| formula | symmetry | system | theory | remark | conduction-band effective mass [m0] | lab value |
|---|---|---|---|---|---|---|
| alpha-quartz silicon(IV) oxide | P3$_{2}$21 | pressurized to 8 GPa | DFT-PBE | - | 0.47 | SiO2 (amorphous): electron mass 0.5 m_e (film, tunnelling effective mass, thermally grown thin oxide, Fowler-Nordheim tunnelling) |
| rhombohedral MgAl$_{2}$O$_{4}$ (magnesium aluminium oxide) | R3m | ε$_{biax}$ = -0.5% in the (0001) plane | DFT-PBE | - | 0.37 | - |
| orthorhombic Sc$_{2}$Se$_{3}$ (scandium sesquiselenide) | Pnma | (100) biaxial strain, ε$_{∥}$ = +2%, ε$_{⊥}$ = 0 | revTPSS | - | 0.76 | - |
| ZrSi5N8 | I-4 | +0.75% biaxial strain in the (001) plane | DFT (LDA) | doubtful | 1.23 | - |
| TiPt2S2Se4 | - | sheet, +2% uniaxial strain along a shortest lattice vector | DFT (r2SCAN) | doubtful: the k-points may have missed a band edge, or a crossing of bands | 1.10 | - |
| BaCaTi2O6 | P4/mmm | +2% uniaxial strain along [001], other dimensions held | DFT-PBEsol | - | 0.56 | - |
| monoclinic In$_{2}$GaAl$_{3}$N$_{6}$ | Cm | ε$_{biax}$ = -3.6% in the (001) plane | DFT-PBE | - | 0.21 | - |
| GaB5N3P3 | P-6m2 | - | rev-vdW-DF2 | - | 0.33 | - |
| rhombohedral ZrSn$_{2}$N$_{4}$ | R3m | - | rev-vdW-DF2 | - | 0.18 | - |
| cubic aluminium arsenide | - | ε$_{biax}$ = -0.8% in the (110) plane | DFT-PBEsol | doubtful: the result may have an error that comes from the set-up or the analysis | 0.32 | unstrained AlAs (F-43m): electron mass 0.71 m_e (density-of-states, X minimum) |
| tetragonal HfSn$_{3}$O$_{8}$ | P-42m | pressurized to 2 GPa | SCAN | - | 0.26 | - |
| monoclinic YSc$_{5}$GaN$_{7}$ | Cm | - | mBJ | - | 0.39 | - |
| hexagonal GaBNP | P-6m2 | (0001) biaxial strain, ε$_{∥}$ = +1%, ε$_{⊥}$ = 0 | r2SCAN+rVV10 | - | 0.26 | - |
| orthorhombic ordered Sn$_{0.5}$Si$_{0.5}$O$_{2}$ | C222$_{1}$ | - | PBE+D3(BJ) | - | 0.57 | - |
| rhombohedral ordered GaP$_{0.2}$As$_{0.8}$ | R3m | - | DFT-PBEsol | - | 0.04 | - |
| Ba3CdP2O | P4/mmm | on the lattice of Ba3ZnP2O | DFT-PBE | - | 0.52 | - |